First-principles data

When La₂PdPt (space group R-3m) is calculated with r²SCAN, the mean Bader basin volume (La) is 22.5 Å³, the mean Bader basin volume (Pd) is 31.3 Å³ and the mean Bader basin volume (Pt) is 32.5 Å³.
We ran r²SCAN on Sc₈CSe₃S₃ (space group R-3m) and found that its mean Bader basin volume (Sc) is 12.7 Å³, its mean Bader basin volume (C) is 19.0 Å³, its mean Bader basin volume (Se) is 30.1 Å³ and its mean Bader basin volume (S) is 26.6 Å³.